DFT results

formula & case & theory & remark & O 1s BE shift (initial state only) vs. mean O BE of the defect-free film [eV] & initial-state chemical shift of the O 1s XPS binding energy from the same atom's defect-free value [eV] \\
\hline
a-InGaZnO₄ (low density, 4.75 g/cc) & O atom (bonded to 3 In; 3.63 Å from the defect) at an O vacancy (charge 0; the missing O was bonded to 3 In and 1 Ga; nearest metals In at 1.6 Å, In at 2.2 Å, In at 2.5 Å, Ga at 2.6 Å and Zn at 3.4 Å) & r2SCAN & not checked against measurements; a learned potential made the glass; with the core hole its sign may differ & -0.35 & -0.04 \\